DFT results

| Compound | System | Functional | Remark | Zn-O distance in the transition state (breaking bond) [Å] | Net Bader charge on the adsorbate in the transition state [e] | Zero-point correction to the forward barrier [eV] |
|---|---|---|---|---|---|---|
| the reaction Zn(acac)* → Zn* + acac* on Ru(0001) | acac: acetylacetonate | rev-vdW-DF2 | the saddle has no imaginary mode on a rigid slab | 2.32 | -0.74 | 0.03 |